Simulation summary

When the second transition state in the aqueous cleavage of the Ge-Ge bond of Ge(OGeH3)3-GeH3 (a cluster model of germanium under its native oxide) by water (3 further explicit waters, in pure water, associative path; at this point: Ge-Ge breaks) is calculated with ωB97M-V/SMD//B3LYP-D4, the Ge-Ge WBO (bond to leaving group) is 0.16, the intrinsic atomic orbital (IAO) charge on the Ge center is 1.68 e and the net atomic charge of the leaving Ge from IAO population analysis is -0.36 e.
When the second transition state in the aqueous oxidation of the Ge-Ge bond of Ge(GeH3)(OH)2-GeH3 (a cluster model of germanium) by peracetic acid (3 further explicit waters, etchant at 1 mol/L, multistep oxidation; at this point: Ge-O forms, Ge-Ge breaks and O-O breaks) is calculated with ωB97M-V/SMD//B3LYP-D4, the Ge-Ge WBO (bond to leaving group) is 0.69, the intrinsic atomic orbital (IAO) charge on the Ge center is 1.01 e and the net atomic charge of the leaving Ge from IAO population analysis is 0.28 e.
We ran ωB97M-V/SMD//B3LYP-D4 on the first transition state in the aqueous cleavage of the Ge-Ge bond of Ge(GeH3)(OH)2-GeH3 (a cluster model of germanium) by H2F3⁻ (3 further explicit waters, etchant at 1 mol/L, associative path; at this point: Ge-F forms) and found that its Ge-Ge WBO (bond to leaving group) is 0.94, its intrinsic atomic orbital (IAO) charge on the Ge center is 0.92 e, its net atomic charge of the leaving Ge from IAO population analysis is 0.28 e and its Wiberg bond index (WBI) for the incipient Ge–F bond is 0.10.
We ran ωB97M-V/SMD//B3LYP-D4 on the transition state in the aqueous cleavage of the Ge-Ge bond of Ge(GeH3)2F-GeH3 (a cluster model of germanium) by HF (3 further explicit waters, etchant at 1 mol/L, direct path with no adduct; at this point: Ge-F forms, Ge-Ge breaks and 4 H transfers) and found that its Ge-Ge WBO (bond to leaving group) is 0.08, its intrinsic atomic orbital (IAO) charge on the Ge center is 0.95 e, its net atomic charge of the leaving Ge from IAO population analysis is -0.25 e and its Wiberg bond index (WBI) for the incipient Ge–F bond is 0.54.
We ran ωB97M-V/SMD//B3LYP-D4 on the second transition state in the aqueous oxidation of the Ge-Ge bond of Ge(OH)3-GeH3 (a cluster model of germanium) by HO2⁻ (3 further explicit waters, etchant at 1 mol/L, multistep oxidation; at this point: Ge-O forms, Ge-Ge breaks, O-O breaks and 2 H transfers) (remark: probably too high, as this functional overestimates saddles with a long O-O bond) and found that its Ge-Ge WBO (bond to leaving group) is 0.58, its intrinsic atomic orbital (IAO) charge on the Ge center is 1.45 e and its net atomic charge of the leaving Ge from IAO population analysis is 0.27 e.
When the transition state in the aqueous cleavage of the Ge-Ge bond of Ge(GeH3)2F-GeH3 (a cluster model of germanium) by water (3 further explicit waters, in pure water, direct path with no adduct; at this point: Ge-O forms, Ge-Ge breaks and H transfer) is calculated with ωB97M-V/SMD//B3LYP-D4, the Ge-Ge WBO (bond to leaving group) is 0.08, the intrinsic atomic orbital (IAO) charge on the Ge center is 0.92 e, the net atomic charge of the leaving Ge from IAO population analysis is -0.34 e and the Wiberg bond index (WBI) for the incipient Ge–O bond is 0.56.
When the first transition state in the aqueous cleavage of the Ge-Ge bond of GeH2(OH)-GeH3 (a cluster model of germanium) by HF2⁻ (3 further explicit waters, etchant at 1 mol/L, direct path with no adduct; at this point: Ge-F forms and Ge-Ge breaks) is calculated with ωB97M-V/SMD//B3LYP-D4 (remark: the vibrations don't confirm a saddle), the Ge-Ge WBO (bond to leaving group) is 0.13, the intrinsic atomic orbital (IAO) charge on the Ge center is 1.17 e, the net atomic charge of the leaving Ge from IAO population analysis is -0.39 e and the Wiberg bond index (WBI) for the incipient Ge–F bond is 0.53.
We ran ωB97M-V/SMD//B3LYP-D4 on water-solvated GeH(GeH3)F-GeH3 (before reaction begins at the bond denoted by the dash) and found that its Ge-Ge WBO (bond to leaving group) is 0.97, its intrinsic atomic orbital (IAO) charge on the Ge center is 0.63 e, its net atomic charge of the leaving Ge from IAO population analysis is 0.28 e, its E(HOMO) is -9.342 eV and its energy of the lowest unoccupied molecular orbital (which may be diffuse) is 1.012 eV.
When the second transition state in the aqueous cleavage of the Ge-Ge bond of GeHF2-GeH3 (a cluster model of germanium) by HF2⁻ (3 further explicit waters, etchant at 1 mol/L, associative path; at this point: Ge-F forms and 2 H transfers) is calculated with ωB97M-V/SMD//B3LYP-D4, the Ge-Ge WBO (bond to leaving group) is 0.90, the intrinsic atomic orbital (IAO) charge on the Ge center is 1.18 e, the net atomic charge of the leaving Ge from IAO population analysis is 0.22 e and the Wiberg bond index (WBI) for the incipient Ge–F bond is 0.30.
When the second transition state in the aqueous cleavage of the Ge-Ge bond of Ge(GeH3)F2-GeH3 (a cluster model of germanium) by HF2⁻ (3 further explicit waters, etchant at 1 mol/L, associative path; at this point: Ge-F forms, Ge-Ge breaks and H transfer) is calculated with ωB97M-V/SMD//B3LYP-D4 (remark: the vibrations don't confirm a saddle), the Ge-Ge WBO (bond to leaving group) is 0.06, the intrinsic atomic orbital (IAO) charge on the Ge center is 1.44 e, the net atomic charge of the leaving Ge from IAO population analysis is -0.38 e and the Wiberg bond index (WBI) for the incipient Ge–F bond is 0.08.
When the intermediate in the aqueous oxidation of the Ge-Ge bond of GeH(OH)2-GeH3 (a cluster model of germanium) by H2O2 (3 further explicit waters, etchant at 1 mol/L, multistep oxidation; at this point: adduct) is calculated with ωB97M-V/SMD//B3LYP-D4, the Ge-Ge WBO (bond to leaving group) is 0.91, the intrinsic atomic orbital (IAO) charge on the Ge center is 1.02 e and the net atomic charge of the leaving Ge from IAO population analysis is 0.22 e.
We ran ωB97M-V/SMD//B3LYP-D4 on the first transition state in the aqueous cleavage of the Ge-Ge bond of Ge(GeH3)(OH)2-GeH3 (a cluster model of germanium) by NH3 (3 further explicit waters, etchant at 1 mol/L, direct path with no adduct; at this point: Ge-N forms and Ge-Ge breaks) and found that its Ge-Ge WBO (bond to leaving group) is 0.11, its intrinsic atomic orbital (IAO) charge on the Ge center is 1.26 e, its net atomic charge of the leaving Ge from IAO population analysis is -0.40 e and its Wiberg bond index (WBI) for the incipient Ge–N bond is 0.58.